crystal & symmetry & system & functional & remark & result \\
\hline
unsupported 8-cation-layer Hf$_{0.5}$Zr$_{0.5}$O$_2$ (001) slab cleaved from the monoclinic P21/c phase & - & Hf and Zr on alternate atomic planes, top and bottom surfaces each with 2 × (2 F in place of one O) per 27 Å² cell & LDA on r2SCAN+rVV10 geometries & not checked against measurements & surface energy (mean of both faces, relative to the crystal and free HF and H2O at 0 K) -1.0 J/m²; energy relative to the bulk monoclinic (P21/c) phase and free HF and H2O at 0 K -214.0 meV per cation; energy of the crystal that it was cut from relative to the bulk monoclinic (P21/c) phase 0.3 meV per cation; energy change from the bare film (per O replaced by 2 F, taking up HF and giving off H2O, negative if favorable) -2.442 eV; magnitude of the difference between its faces' vacuum levels 0.08 eV \\
gaseous Sc(iBu)3 & - & - & PBE0-D3(BJ) & - & dipole moment 1.40 D; HOMO energy -5.83 eV; computed HOMO-LUMO gap 5.23 eV; zero-point energy 940.9 kJ/mol; standard entropy at 298 K 597 J/(mol K); harmonic wavenumber of the strongest infrared band 2548 cm-1 \\
the aqueous cleavage of the Ge-Te bond of GeH2(OH)-TeGeH3 (a cluster model of GeTe) by acid hydrolysis with H3O⁺ & - & 3 further explicit waters, etchant at 1 mol/L, direct path with no adduct & LC-ωPBE-D3(BJ)/SMD//B3LYP-D4 & this method missed its lab check; the change with temperature is unreliable; probably too high, as the hydronium must stay beside the bond & log10 of the Eyring rate per bond in s⁻¹ (80 °C, 1 mol/L of etchant) -4.1; log10 of the Eyring rate per bond in s⁻¹ (160 °C, 1 mol/L of etchant) -2.9 \\
C_i in an Mo(110)/a-Al$_2$O$_3$/Mo(110) stack & - & d = 1.3 Å from the electrode's outermost plane, interface 1, 8.9×10¹³ cm^-2 & DFT-PBEsol & one site in one model; includes a wider rearrangement of the stack; another form of the defect shifts it differently; only its sign was checked against measurements & shift of the electron barrier (positive if the effective work function rises) -0.22 eV \\
oxygen vacancy (V_O) in amorphous indium gallium zinc oxide with In:Ga:Zn = 2:1:1 & - & sample #8, 171 atoms & DD-PBE0 & a learned potential made the glass; not checked against measurements & transition level below conduction band (+2/0, between each charge's most stable site) 0.03 eV \\
single Cu adatom on Cu(110) with 1.5% in-plane biaxial compression & - & - & RPBE & not checked against measurements & hopping diffusion barrier in the easiest direction 0.281 eV; hopping diffusion barrier in the second easiest direction 1.005 eV; barrier for exchange with a surface atom 0.276 eV \\
*AlHF$_2$ → *AlHF + *F over Ir(111) & - & - & harmonic transition-state theory on rev-vdW-DF2 & this method missed its lab check on barriers; a bond is so stretched that an adsorbate may be little more than its pieces; the barrier may be too low, as DFT didn't follow the whole path; the barrier may be far too high, as the path may not begin at the reactant's lowest pose & log10 of the forward rate constant in s⁻¹ (200 °C) -14.1; log10 of the forward rate constant in s⁻¹ (300 °C) -9.4; log10 of the forward rate constant in s⁻¹ (400 °C) -6.2; log10 of the backward rate constant in s⁻¹ (300 °C, per site at unit coverages) 0.3 \\
Si(110) surface with all other sites capped by H & - & band of the Ge-H stretch of GeH bonded to Ge and two Si (one mode per cell) at the reacting site before the step GeH3* → GeH* + H2(g) (at two bonded surface atoms (Ge-GeH3 and Ge-H)), 1.3 nm² supercell & r2SCAN+rVV10 & not checked against measurements; this method's intensities are noisy on Si and Ge, and weak ones by twofold or more & infrared intensity (per cell, field normal to the surface) 10 km/mol \\
a-In-Zn-O (cation ratio In:Zn = 1:3) & - & Zn atom (bonded to 4 O; 3.80 Å from the defect) at interstitial H (charge +1; as a hydroxyl; nearest metals Zn at 2.1 Å, Zn at 2.4 Å, In at 2.6 Å, In at 2.7 Å and Zn at 2.7 Å) & LAK on r2SCAN geometries & such values missed their lab check; a learned potential made the glass; includes a lasting rearrangement of the glass; the sign means little, as η is near 1 & quadrupole coupling C_Q of ⁶⁷Zn -17.0 MHz \\
C at the coincidence interface of Al(111) with Al2-terminated α-Al2O3(0001) & - & solute coverage 1 atom per 0.83 nm², 3:1 coincidence cell, 30° rotation, Al$_2$O$_3$ strained 2.8% and 2.8% & DFT-r2SCAN & this method missed its lab check; an idealized interface, with no sites tried inside the Al2O3; the interface's composition is only metastable; a lower, rearranged form isn't counted; the fracture surfaces are metastable; the conductor would break within itself first; the functionals rank two forms differently & Rice-Wang change in the work of separation per solute atom (negative if embrittling) (solute on the Al2O3 fracture surface) -0.06 eV; change in the work of separation per area (solute on the Al2O3 fracture surface) -0.01 J/m² \\
antipolar orthorhombic (Pbca) ZrO2 with Sm on 12.5% of the cation sites and compensating vacancies on 3.12% of the O sites & - & stress-free, one quasi-random Zr28Sm4O62 cell & r2SCAN+rVV10 & - & effective coordination number of Sm 7.0; mean bond length of Sm 2.357 Å; effective coordination number of Zr 6.5; mean bond length of Zr 2.142 Å; effective coordination number of O 3.3; mean bond length of O 2.156 Å \\
gaseous In(OEt)3⁻ & - & doublet, anion of: triethoxoindium & ωB97X-D3(BJ) & - & Hirshfeld charge on the In atom 0.40 e; Hirshfeld charge on each ethoxo ligand -0.46 e; Hirshfeld spin population on the In atom 0.73; lowest Hirshfeld spin population on one ethoxo ligand 0.08; highest Hirshfeld spin population on one ethoxo ligand 0.10 \\
atomic Br adsorbate/Al$_3$Sc(111) (mixed Al/Sc termination) & - & - & rev-vdW-DF2 & - & zero-point energy change on adsorption 0.02 eV; net Bader charge on the adsorbate -0.73 e; work function change on adsorption (one adsorbate per 1.16 nm²) 0.07 eV; highest harmonic wavenumber of the adsorbate 139 cm-1 \\
cubic RuAl & Pm-3m & Al substituting for Ru and paired with an Ru self-interstitial, lowest-energy structure identified & r2SCAN + dilute-defect thermodynamics & not checked against measurements; uses lower magnetic states in which it wasn't relaxed & effective (Arrhenius) formation energy at 300 °C (stoichiometric crystal) 5.19 eV; effective (Arrhenius) formation energy at 300 °C (0.2 at.% excess Al) 4.70 eV; effective (Arrhenius) formation energy at 300 °C (0.2 at.% excess Ru) 5.67 eV \\
a-InGaZnO$_4$ at a low density of 5.53 g/cm³ & - & O atom (bonded to 1 In and 2 Ga; 3.97 Å from the defect) (the lower in coupling of 2 such) at interstitial H (charge +1; as a hydroxyl; nearest metals Zn at 2.3 Å, Zn at 2.4 Å, In at 2.5 Å, Ga at 2.7 Å and Ga at 3.4 Å) & HSE06 on r2SCAN geometries & such values missed their lab check; a learned potential made the glass & quadrupole coupling C_Q of ¹⁷O 5.64 MHz \\
polar o-HfO$_2$ co-doped on the cation sublattice with Y (3.12%) and Nb (3.12%) & - & zero stress, single Hf$_{30}$YNbO$_{64}$ SQS, lowest-energy unconstrained switching path found, 32 f.u. reversed & DFT (LDA) & not checked against measurements & switching barrier 57.0 meV per formula unit \\
gaseous TaCl3(OEt) & - & name: trichloro(ethoxo)tantalum & ωB97X-D3(BJ) & - & zero-point energy 2.028 eV \\
bare Ru(0001) versus methylated amorphous SiO$_2$ (a model of SiOCH), with 2.8 Si-CH$_3$ and 1.4 OH per nm² & - & initial uptake of bis(ethylcyclopentadienyl)ruthenium after the inhibitor C6H6 (100 Pa; a layer with a one-molecule gap in each cell wherever it stays), P$_{prec}$ = 10 Pa & transition-state theory on optB88-vdW//r2SCAN+rVV10 (no better than guessing on published processes) & r2SCAN+rVV10 missed its lab check on sticking probabilities; first steps on ideal surfaces, not a film's selectivity; one patch of a glass that a learned potential made; the limits are for a further step that takes 1 s or no time; the slab may have a lower form; this approach missed its lab check on selectivity; uptake on Ru(0001) is rough; uptake on SiOCH may be too high & lower limit of log10 of the uptake rate on Ru(0001) over that on SiOCH (150 °C) 11.4; upper limit of log10 of the uptake rate on Ru(0001) over that on SiOCH (150 °C) 15.1 \\
oxidative addition Co(CH$_2$CHCH$_2$)(CO)$_2$(g) + H$_2$(g) → CoH$_2$(CH$_2$CHCH$_2$)(CO)$_2$(g) & - & - & ωB97X-D3(BJ) & - & Hirshfeld charge on the Co in the first reactant -0.01 e; H-H distance (reacting bond in the second reactant) 0.76 Å; H-H Mayer bond order (reacting bond in the second reactant) 1.00 \\
gas-phase dissociative electron attachment e⁻ + SnMe3(dmae) → SnMe2(dmae)⁻ (rearranged) + CH3 & - & dmae: 2-dimethylaminoethoxo & B2GP-PLYP-D3(BJ)//ωB97X-D3(BJ) & not checked against measurements & thermochemical threshold energy at 0 K 0.99 eV \\
α-TeO2 & P41212 & S on O's site & DD-RSH-CAM & a further charge may be stable & highest stable charge 4 e; lowest stable charge -2 e \\
ReO + O⁻ channel of DEA to gaseous ReO$_2$ & - & - & PBE0-D3(BJ)//ωB97X-D3(BJ) & not checked against measurements; a ground state's spin is unsure; lacks the spin-orbit correction & thermochemical threshold energy at 0 K 5.50 eV \\
amorphous In-Ga-Zn-O (In:Ga:Zn = 2:1:2) & - & Zn atom (bonded to 4 O; 2.41 Å from the defect) at an O vacancy holding one H (charge -1; as H on metal; the missing O was bonded to 2 In and 2 Zn; nearest metals Zn at 2.0 Å, In at 2.1 Å, In at 2.3 Å, Zn at 2.4 Å and Ga at 2.7 Å) & LAK on r2SCAN geometries & such values missed their lab check; a learned potential made the glass; it may ionize in a larger cell; metals trap two of the electrons, and in HSE06 such forms are almost never as stable as charge +1 & quadrupole coupling C_Q of ⁶⁷Zn 21.2 MHz \\
RuO(chd) adsorbed on Ru(0001) & - & chd: 1,3-cyclohexadiene & RPBE//rev-vdW-DF2 & the same calculation in rev-vdW-DF2 missed its lab check & formation energy (against Ru(s), CH4(g), H2O(g) and H2(g)) 7.71 eV \\
orthorhombic Pca2_1 Hf$_{0.5}$Zr$_{0.5}$O$_2$ with Y and Gd on 3.12% and 3.12% of the cation sites and compensating V_O on 1.56% of the O sites & - & at zero stress, single quasirandom Hf$_{15}$Zr$_{15}$YGdO$_{63}$ supercell without domain walls, tensor axes: 1 long axis, 3 along P (P = 0 in fluorite) & DFT-r2SCAN & not checked against measurements & piezoelectric constant d33 -1.8 pm/V; piezoelectric constant d31 -2.9 pm/V; piezoelectric constant d32 -2.6 pm/V; piezoelectric constant d15 -3.3 pm/V; piezoelectric constant d24 7.4 pm/V; piezoelectric constant d33,f of a clamped film (along c) -3.52 pm/V \\
Si-C bond breaking by OH⁻ in the water-solvated SiF$_3$-CH$_3$ cluster model of a low-permittivity organosilicate & - & plus 6 explicit H2O, etchant conc. 1 M, proceeding associatively & PBE0-D3(BJ)/SMD//B3LYP-D4 & this method missed its lab check & Gibbs energy of the reactant complex relative to the separated reactants (25 °C) 28.0 kJ/mol; Gibbs energy of the first transition state relative to the separated reactants (Si-O forms and H transfer, 25 °C) 39.5 kJ/mol; Gibbs energy of the intermediate relative to the separated reactants (adduct, 25 °C) -38.7 kJ/mol; Gibbs energy of the second transition state relative to the separated reactants (Si-O forms, Si-C breaks and H transfer, 25 °C) 96.3 kJ/mol; Gibbs energy of the product complex relative to the separated reactants (25 °C) -133.2 kJ/mol \\
the aqueous cleavage of the Si-Si bond of Si(SiH3)2(OH)-SiH3 (a cluster model of silicon) by H2F3⁻ & - & 3 further explicit waters, etchant at 1 mol/L, an alternative to the lowest path found, associative path & LC-ωPBE-D3(BJ)/SMD//B3LYP-D4 & this method missed its lab check & Gibbs energy barrier at 25 °C (largest rise from the reactants or any minimum reached first) 110.7 kJ/mol \\
interstitial H in amorphous In-Ga-O with an In/Ga atomic ratio of 1/5 & - & total charge -1, r(H–Ga) = 1.53 Å, r(H–In) = 2.19 Å, r(H···O) = 2.43 Å to the nearest O & DFT-r2SCAN & a learned potential made the glass; this method's wavenumbers just missed their lab check & highest harmonic wavenumber of H 2061 cm-1; Bader charge of H -0.41 e \\
Si-Si bond oxidation by H$_2$O$_2$ in water (silicon cluster model SiH(SiH$_3$)F-SiH$_3$) & - & microsolvated by 3 additional H2O, c(etchant) = 1 mol/L, oxidation in multiple steps & r2SCAN-D4/SMD//B3LYP-D4 & this method missed its lab check & Gibbs energy of the reactant complex relative to the separated reactants (25 °C) 21.8 kJ/mol; Gibbs energy of the intermediate relative to the separated reactants (adduct, 25 °C) 34.7 kJ/mol; Gibbs energy of the second transition state relative to the separated reactants (Si-O forms, Si-Si breaks, O-O breaks and H transfer, 25 °C) 37.3 kJ/mol; Gibbs energy of the product complex relative to the separated reactants (25 °C) -492.0 kJ/mol \\
GaAs (F-43m) with N on 6.25% of the As sites (1.4×10²¹ cm⁻³) & - & periodic array of neutral dopants, at the undoped r2SCAN lattice, no spin-orbit coupling & HSE06 on r2SCAN geometries & not checked against measurements & shift on doping of the lowest level into which the conduction band edge splits -0.751 eV; spectral weight of the lowest level into which the conduction band edge splits 74 %; shift on doping of the second-lowest level into which the conduction band edge splits 0.940 eV; spectral weight of the second-lowest level into which the conduction band edge splits 10 %; shift on doping of the third-lowest level into which the conduction band edge splits 1.579 eV; spectral weight of the third-lowest level into which the conduction band edge splits 12 % \\
Ca–Sb pair (neutral atoms, isolated) & - & energies in the center-of-mass system, collision at zero impact parameter, lowest state found & scalar-relativistic CCSD(T) & not checked against measurements & distance of closest approach (at 1000 eV) 0.606 Å; distance of closest approach (at 3000 eV) 0.413 Å \\
aqueous-phase oxidation by H$_2$SO$_5$ of the Si-H bond in silicon modeled as a Si(SiH$_3$)$_3$-H cluster & - & 3 additional explicit water molecules, 1 M preassociated etchant, single-step oxidation & ωB97M-V/C-PCM//B3LYP-D4 & this method missed its lab check; the change with temperature is unreliable; B3LYP-D4 and ωB97M-V disagree, so the saddle may be misplaced; probably too high, as this functional overestimates saddles with a long O-O bond & log10 of the Eyring rate per bond in s⁻¹ (80 °C, 1 mol/L of preassociated etchant) -10.5; log10 of the Eyring rate per bond in s⁻¹ (130 °C, 1 mol/L of preassociated etchant) -8.6 \\